Calculated properties

Formula; Symmetry; Case; Method; Remark; Substitution energy [eV]
Al2GeSiO7; Cm; Sb_{Si}, site fraction 1/4; r2SCAN; -; 7.4
CrSiTe3; R-3; I_{Te}, site fraction 1/18; PBE+D3(BJ); -; 0.2
Co3NiSi8; Pm-3m; Ge_{Si}, site fraction 1/16; MACE-MPA-0 (machine-learned potential); -; 0.6
Ta2TiMoC2; P3m1; Nb_{Ti}, site fraction 1/4; SevenNet-0 (machine-learned potential); -; 0.4
CuAu-ordered InGaP2; P-4m2; Mg substituting for In, 1 in 8; PET-OMat-S (machine-learned potential); -; -0.2
Hf4Al3; Cmmm; Zn substituting for Al, 1 in 12; PBEsol; -; 0.3
InGaSSe; Cm; Cl_{S}, site fraction 1/9; PBEsol+D3(BJ); doubtful: it includes the strain energy of another functional's geometry; -0.3
PbSnSSe; R3m; Cu_{Pb}, site fraction 1/7; vdW-DF2; doubtful: it includes the strain energy of another functional's geometry; 1.9
HfNbAlC; P-3m1; N_{C} (next to 6 Hf), site fraction 1/8; r2SCAN+SOC; doubtful: it includes the strain energy of another functional's geometry; -1.9
CuSn3O4; P4mm; Li_{Cu}, site fraction 1/4; rev-vdW-DF2; -; -2.5
Ge2Si; I-4m2; Bi_{Ge} (next to 4 Ge), site fraction 1/20; PET-OMAD-S (machine-learned potential); -; 1.2
rock salt ThN; Fm-3m; S_{N}, site fraction 1/16; r2SCAN+SOC; doubtful: it includes the strain energy of another functional's geometry; 0.1
rutile TiO2; P42/mnm; Nb_{Ti}, site fraction 1/8; r2SCAN; doubtful: it includes the strain energy of another functional's geometry; 2.1
GeSb2Te4; R-3m; Br_{Te} (next to 3 Sb and 3 Te), site fraction 1/16; PET-OMat-S (machine-learned potential); -; -0.3
ordered AlP0.5As0.5; R3m; Cd_{Al} (next to 4 As), site fraction 1/16; r2SCAN; doubtful: it includes the strain energy of another functional's geometry; 1.8
Ti6BSn2; P-62m; Sb_{Sn}, site fraction 1/6; PBE; -; -0.6